First-principles data

PBEsol ΔSCF on r2SCAN+rVV10 geometries gives a C atom (bonded to H, 2 C and Co; one of 5 alike) of intact adsorbed CoCp(CO)2 on bare anatase TiO2(101) (coverage 0.86 per nm²) (remark: not checked against measurements) a core-level C 1s binding-energy shift (relative to C bonded to H, 2 C and Co in gaseous CoCp(CO)2) of -0.48 eV. r2SCAN ΔSCF on r2SCAN+rVV10 geometries predicts that a C atom (in C4H13N2Si; bonded to 3 H and N; one of 4 alike) of the adsorbed product of the step SiH(NMe2)3 → SiH(NMe2)2* + NMe2* on Ge(100)-p(2×2) (clean, buckled dimers) (surface coverage 0.78 nm⁻²) (remark: not checked against measurements; the product may have lower forms) has a C 1s binding energy shift with respect to C bound to 3 H and one N in gaseous tris(dimethylamino)silane of -0.34 eV, an initial-state C 1s binding-energy shift vs. C bound to 3 H and N in gas-phase tris(dimethylamino)silane (TDMAS) of 1.54 eV and a ΔE_FS(C 1s) relative to C bonded to 3 H and N in gaseous SiH(NMe2)3 of -1.88 eV. PBEsol ΔSCF on r2SCAN+rVV10 geometries gives a C atom (in C2H7N, which has no bond to the surface; bonded to 3 H and N; one of 2 alike) of reacted Hf(NMe2)4 (split into C6H18HfN3 (on Hf and O) and C2H7N (with H from the slab, with no bond to the surface)) on hydroxylated (-111) face of monoclinic-phase HfO₂ bearing 2.3 terminal and 2.3 bridging OH groups per square nanometer (surface coverage 0.76 nm⁻²) (remark: not checked against measurements; other products may be lower) a core-level shift of C 1s, referenced to C bonded to 3 H and N in isolated Hf(NMe2)4, mean of 8 such atoms of -0.18 eV. PBEsol ΔSCF on r2SCAN+rVV10 geometries gives a C atom (in CHO2; bonded to H and 2 O) of reacted HCOOH (split into CHO2 (on Ga) and H (on O)) on hydroxylated β-Ga2O3(010), with 5.8 terminal OH and 5.8 bridging OH per nm² (coverage 0.73 per nm²) (remark: not checked against measurements; other products may be lower; less sure, as electrons probably drifted into a level that the hole pulls down) a C 1s core-electron binding energy shift (ΔCEBE) from C attached to H and 2 O in gaseous HCOOH of -2.04 eV. r2SCAN ΔSCF on r2SCAN+rVV10 geometries predicts that a C atom (bonded to 3 H and C, and to Ru of the surface) of intact adsorbed Ru(acac)3 on clean Ru(0001) (surface coverage 0.63 nm⁻²) (remark: not checked against measurements; partly dissociated, with a bond stretched by over 18%) has an E_B(C 1s) + Φ(adsorbate-free surface) − E_B(C 1s of C bonded to 4 H in gas-phase CH₄) of -0.87 eV, an initial-state C 1s binding energy shift (vs. C bound to 4 H in gaseous CH₄, work function of the adsorbate-free surface added) of 2.78 eV and a final-state (FS) term of the C 1s CLS (ref. C bound to 4 H in CH₄ gas, adsorbate-free surface WF added) of -3.65 eV. PBEsol ΔSCF on r2SCAN+rVV10 geometries gives a C atom (bonded to H, 2 C and Pt, and to Mo of the surface) of intact adsorbed Pt(MeCp)Me3 on bare Mo(110) (coverage 0.89 per nm²) (remark: not checked against measurements; partly dissociated, with a bond stretched by over 18%) a core-level C 1s binding-energy shift (relative to C bonded to H, 2 C and Pt in gaseous Pt(MeCp)Me3, 1.41, 1.43 and 2.33 Å from its heavy neighbours, after adding the adsorbate-free surface's work function) of -1.09 eV. PBEsol ΔSCF on r2SCAN+rVV10 geometries predicts that a C atom (bonded to 2 H, and to O and Si of the surface) of intact adsorbed CH2 on (0001) face of low quartz (α-SiO₂), terminated by geminal silanols at 9.7 per nm² (surface coverage 0.70 nm⁻²) (remark: not checked against measurements; at best metastable, as a reacted form is lower) has a C 1s CLS relative to C coordinated to 4 H in an isolated CH₄ molecule of 0.72 eV. r2SCAN ΔSCF on r2SCAN+rVV10 geometries gives a C atom (in C4H8O; bonded to 2 H and 2 C; one of 2 alike) of reacted butanal (turned into C4H9O2 (with OH from the slab, on Ti)) on (111) surface of TiN with a full oxygen overlayer where the next nitrogen layer would lie and hydrogen on every third oxygen atom (surface coverage 1.08 nm⁻²) (remark: not checked against measurements; an idealized termination; other products may be lower; the hole is probably overscreened in this small cell) a core-level C 1s binding-energy shift (relative to C bonded to 2 H and 2 C in gaseous butanal, a mean over 2 such atoms, after adding the adsorbate-free surface's work function) of -2.50 eV and a final-state (screening) part of the C 1s shift (relative to C bonded to 2 H and 2 C in gaseous butanal, a mean over 2 such atoms, after adding the adsorbate-free surface's work function) of -1.48 eV. r2SCAN ΔSCF on HSE06 geometries predicts that a C atom (bonded to 3 C at 1.55 to 1.57 Å; 0.5 Å from the defect's centre; 6.6 Å into the 4H-SiC from the interface at the C face (000-1) of 4H-SiC) at a Si vacancy (charge +1; spin moment 1 μB; 6.4 Å into the 4H-SiC from the interface at the C face (000-1) of 4H-SiC) in a stack of SiO₂/4H-SiC structure with polar interfaces (remark: atoms' shifts narrowly missed their lab check; one small model of the interface; the mean of any spin-split line; atoms move off their sites) has a C 1s binding energy shift with respect to the average in the interior of defect-free 4H-SiC of 2.56 eV. PBEsol ΔSCF on r2SCAN+rVV10 geometries predicts that a C atom (in a molecule with no bond to the surface; bonded to 3 C and Ru; one of 2 alike) of intact adsorbed tricarbonyl(2,3-dimethylbutadiene)ruthenium on hydroxylated alpha-phase Al₂O₃ (0001) with 15.3 × 10¹⁴ bridging OH groups per cm² (surface coverage 0.73 nm⁻²) (remark: not checked against measurements) has a core-level C 1s binding-energy shift (relative to C bonded to 3 C and Ru in gaseous Ru(dmbd)(CO)3) of -1.37 eV. PBEsol ΔSCF on r2SCAN+rVV10 geometries gives a C atom (bonded to 3 H and Pt; C-Pt 2.12 Å; one of 2 alike) of intact adsorbed Pt(MeCp)Me3 on Si(100)-p(2×2) (clean, buckled dimers) (surface coverage 0.85 nm⁻²) (remark: not checked against measurements; partly dissociated, with a bond stretched by over 18%; at best metastable, as a reacted form is lower) a core-level C 1s binding-energy shift (relative to C bonded to 3 H and Pt in gaseous Pt(MeCp)Me3) of -1.26 eV. PBEsol ΔSCF on r2SCAN+rVV10 geometries gives a C atom (in C5HF6O2, which has no bond to the surface; bonded to 3 F and C; one of 2 alike) of reacted hexafluoroacetylacetone (enol) (split into C5HF6O2 (with no bond to the surface) and H (on N)) on amorphous Si₃N₄ with NH₂ and NH surface densities of 4.3 and 4.3 nm⁻², respectively (surface coverage 0.86 nm⁻²) (remark: not checked against measurements; one small patch, and a learned potential made the glass; the surface is metastable, as it has a lower form; other products may be lower) a C 1s chemical shift relative to C bonded to 3 F and C in gas-phase Hhfac, mean of 2 such atoms of -2.83 eV. r2SCAN ΔSCF on r2SCAN+rVV10 geometries gives a C atom (in C9H21O3Ti; bonded to H, O and 2 C; one of 3 alike) of reacted Ti(OiPr)4 (split into C9H21O3Ti (on O and Zr) and C3H7O (on Zr)) on clean monoclinic ZrO₂(-111) slab (surface coverage 0.56 nm⁻²) (remark: not checked against measurements; other products may be lower) a core-level C 1s binding-energy shift (relative to C bonded to H, O and 2 C in gaseous Ti(OiPr)4) of -0.19 eV, an initial-state part of the C 1s shift (relative to C bonded to H, O and 2 C in gaseous Ti(OiPr)4) of 0.91 eV and a final-state (screening) part of the C 1s shift (relative to C bonded to H, O and 2 C in gaseous Ti(OiPr)4) of -1.10 eV. HSE06 ΔSCF on r2SCAN+rVV10 geometries predicts that a C atom (bonded to O and Mo, and to O of the surface) of intact adsorbed Mo(CO)6 on hydroxylated w-ZnO(0001) with a bridging OH coverage of 5.6 nm⁻² (surface coverage 0.92 nm⁻²) (remark: not checked against measurements; the slab has an unscreened polarization field; a bond of the surface opens; less sure, as electrons probably drifted into a level that the hole pulls down) has a core-level C 1s binding-energy shift relative to C bonded to O and Mo in gaseous hexacarbonylmolybdenum of -3.83 eV. r2SCAN ΔSCF on r2SCAN+rVV10 geometries predicts that a C atom (in C14H17Ru; bonded to H, 2 C and Ru; one of 4 alike) of reacted Ru(EtCp)2 (split into C14H17Ru (on Ta) and H (on Ta)) on clean Ta(110) (surface coverage 0.81 nm⁻²) (remark: not checked against measurements; other products may be lower; a charge-transfer final state, so the main line may lie higher) has a core-level C 1s binding-energy shift (relative to C bonded to H, 2 C and Ru in gaseous Ru(EtCp)2, a mean over 8 such atoms, after adding the adsorbate-free surface's work function) of -0.36 eV and a final-state (screening) part of the C 1s shift (relative to C bonded to H, 2 C and Ru in gaseous Ru(EtCp)2, a mean over 8 such atoms, after adding the adsorbate-free surface's work function) of -2.12 eV. PBEsol ΔSCF on r2SCAN geometries predicts that interstitial Rh in 4H-SiC [P63mc] (4H polytype, charge +3, atom: C with 4 Si at 1.92 to 2.00 Å and 1 Rh at 2.20 Å, 2.2 Å from the defect) (remark: such values missed their lab check) has a C 1s binding energy shift with respect to the corresponding site in the pristine bulk of 2.02 eV and a C 1s XPS chemical shift vs. the mean of all carbon sites in the defect-free crystal of 2.05 eV. r2SCAN ΔSCF on r2SCAN+rVV10 geometries gives a C atom (bonded to H, 2 C and Ru; one of 4 alike) of intact adsorbed (2,4-dimethylpentadienyl)(ethylcyclopentadienyl)ruthenium on bare W(110) (coverage 0.88 per nm²) (remark: not checked against measurements; partly dissociated, with a bond stretched by over 18%; a charge-transfer final state, so the main line may lie higher) a core-level C 1s binding-energy shift (relative to C bonded to H, 2 C and Ru in gaseous Ru(EtCp)(dmpd), a mean over 4 such atoms, after adding the adsorbate-free surface's work function) of -0.45 eV and a final-state (screening) part of the C 1s shift (relative to C bonded to H, 2 C and Ru in gaseous Ru(EtCp)(dmpd), a mean over 4 such atoms, after adding the adsorbate-free surface's work function) of -2.07 eV. RPBE ΔSCF on r2SCAN+rVV10 geometries predicts that a C atom (in C2H5; bonded to 2 H and C, and to 2 Cu of the surface) of the adsorbed product of the step ZnEt2 → ZnEt* + Et* on bare Cu(100) (coverage 0.99 per nm²) (remark: not checked against measurements; the product may have lower forms) has a C 1s core-level shift vs. C bonded to 3 H and C in gaseous DEZ (adsorbate-free surface work function added) of -2.46 eV. RPBE ΔSCF on r2SCAN+rVV10 geometries predicts that a C atom (in CO; bonded to O, and to 3 Rh of the surface) of reacted Cr(CO)6 (split into C4CrO4 (on Rh) and 2 × CO (on Rh)) on clean Rh(111) (surface coverage 1.01 nm⁻²) (remark: not checked against measurements; other products may be lower) has a C 1s CLS with the bare substrate's work function added, vs. gaseous Cr(CO)₆ (C site bonded to O and Cr) of -3.05 eV. r2SCAN ΔSCF on r2SCAN+rVV10 geometries predicts that a C atom (bonded to 3 H and N; one of 4 alike) of intact adsorbed SiMe2(NMe2)2 on bare MgO(100) (coverage 0.71 per nm²) (remark: not checked against measurements) has a C 1s core-level binding energy minus that of C bonded to 3 H and one N in SiMe2(NMe2)2(g) of -0.36 eV, a C 1s BE shift (initial-state only, vs. C bound to 3 H and N in (Me2N)2SiMe2 gas) of 0.69 eV and a screening contribution to ΔBE(C 1s) relative to C bonded to 3 H and N in gaseous (CH3)2Si[N(CH3)2]2 of -1.05 eV. r2SCAN ΔSCF on r2SCAN+rVV10 geometries predicts that a C atom (in C2H5; bonded to 2 H and C, and to O of the surface) of reacted AlEt3 (split into C4H10Al (on Cu and O) and C2H5O (with O from the slab, with no bond to the surface)) on bare Cu₂O (111) substrate (surface coverage 0.81 nm⁻²) (remark: not checked against measurements; another termination may be more stable; the surface is metastable, as it has a lower form; other products may be lower; less sure, as electrons probably drifted into a level that the hole pulls down) has a core-level shift (CLS) of C 1s relative to carbon bonded to 2 H, one C and one Al in the free AlEt3 molecule of 2.40 eV and a final-state term of the C 1s CLS (total minus initial-state part) relative to C bonded to 2 H, C and Al in gaseous AlEt3 of -1.01 eV. r2SCAN ΔSCF on r2SCAN+rVV10 geometries predicts that a C atom (bonded to 2 H, N and C; one of 2 alike) of intact adsorbed SiH3(NEt2) on bare NiSi(010), in the setting Pnma, whose b is the shortest axis (coverage 0.89 per nm²) (remark: not checked against measurements; the thin slab distorts; the surface is metastable, as it has a lower form) has a core-level C 1s binding-energy shift (relative to C bonded to 2 H, N and C in gaseous SiH3(NEt2), after adding the adsorbate-free surface's work function) of -0.71 eV, an initial-state part of the C 1s shift (relative to C bonded to 2 H, N and C in gaseous SiH3(NEt2), after adding the adsorbate-free surface's work function) of 1.56 eV and a final-state (screening) part of the C 1s shift (relative to C bonded to 2 H, N and C in gaseous SiH3(NEt2), after adding the adsorbate-free surface's work function) of -2.27 eV. RPBE ΔSCF on r2SCAN+rVV10 geometries gives a C atom (bonded to 3 H and N; one of 4 alike) of intact adsorbed Hf(NEtMe)4 on bare CoSi₂(111) slab whose topmost trilayer is Si–Co–Si (surface coverage 0.91 nm⁻²) (remark: not checked against measurements) a core-level C 1s binding-energy shift (relative to C bonded to 3 H and N in gaseous Hf(NEtMe)4, a mean over 4 such atoms, after adding the adsorbate-free surface's work function) of -0.25 eV. PBEsol ΔSCF on r2SCAN+rVV10 geometries gives a C atom (in C5H5; bonded to H and 2 C, and to Ir of the surface; one of 5 alike) of reacted MgCp2 (split into C5H5Mg (on Ir) and C5H5 (on Ir)) on clean Ir(111) (surface coverage 0.98 nm⁻²) (remark: not checked against measurements; other products may be lower) a core-level C 1s binding-energy shift (relative to C bonded to H, 2 C and Mg in gaseous MgCp2, after adding the adsorbate-free surface's work function) of -0.13 eV. PBEsol ΔSCF on r2SCAN+rVV10 geometries predicts that a C atom (bonded to 3 H and N; one of 4 alike) of intact adsorbed SiMe2(NMe2)2 on bare GaAs (110) substrate (surface coverage 0.74 nm⁻²) (remark: not checked against measurements) has a C 1s core-level binding energy minus that of C bonded to 3 H and one N in SiMe2(NMe2)2(g) of -0.14 eV. HSE06 ΔSCF on r2SCAN geometries gives vanadium on a lattice site in diamond (C) (charge +1, atom: C with 4 C at 1.53 to 1.57 Å and 1 V at 2.15 Å, 2.2 Å from the defect) (remark: such values missed their lab check; one k-point can split like atoms by about 0.3 eV) a C 1s core-level binding energy shift from the defect-free crystal of 1.44 eV. r2SCAN ΔSCF gives the N–C complex (N_B–C_B) in h-BN [P6₃/mmc, No. 194] (at the measured lattice, charge -1, atom: C with 3 N at 1.28 to 1.42 Å, part of the defect) (remark: such values missed their lab check) a C 1s binding energy minus that of carbon substituting for nitrogen in charge state -1 of 5.95 eV, a C 1s BE shift due to initial-state effects, relative to the C-on-N defect at q = -1 of 6.46 eV and a final-state contribution to the C 1s core-level shift relative to C on the N site in charge state -1 of -0.51 eV. HSE06 ΔSCF on r2SCAN+rVV10 geometries gives a C atom (in C2H6Ga; bonded to 3 H and Ga; one of 2 alike) of reacted GaMe3 (split into C2H6ClGa (with Cl from the slab, on Cl) and CH3 (on Ge)) on chlorine-passivated Si₀.₅Ge₀.₅(100)-2×1 surface (one Cl on each dimer atom) (surface coverage 0.82 nm⁻²) (remark: not checked against measurements; one random arrangement of the alloy; other products may be lower) a C 1s core-level shift relative to C bonded to 3 H and Ga in gas-phase GaMe3 of -0.47 eV. HSE06 ΔSCF on r2SCAN+rVV10 geometries gives a C atom (bonded to 3 H and Al; C-Al 2.00 Å; one of 2 alike) of intact adsorbed AlMe3 on AlN(10-10) surface with every topmost Al capped by one NH₂ and every topmost N by one H (surface coverage 1.08 nm⁻²) (remark: not checked against measurements) a C 1s binding energy shift relative to C bonded to 3 H and Al in gas-phase trimethylaluminum of -2.25 eV.